Calculated properties

AgLaMgY (space group F-43m, no. 216)
functional: r²SCAN
D_calc: 5.390 g/cm³
mean nearest-neighbor separation: 3.302 Å
unit-cell edge length a: 7.627 Å
⟨dNN⟩ (Y site, 8-fold coordination): 3.302 Å

AuCs5O2S (space group P4/mmm, no. 123)
functional: LAK
remark: doubtful
hole effective mass (harmonic mean over directions): 1.978 m₀